- cation-first GaInAs₂/InAs interface with InAs under −0.5% strain: DFT-PBEsol abs(ε_barrier) 3.12 %
- Nb-doped (10^20.5 cm⁻³) WS₂ alloyed with 25% MoS₂ and grown at 1025 °C with an anion share of 0.92: VASP (PBEsol with hybrid band edges) log₁₀(p/cm⁻³) 20.50, acceptor ionisation energy 0.184 eV, supersaturation of the dopant -0.00900 eV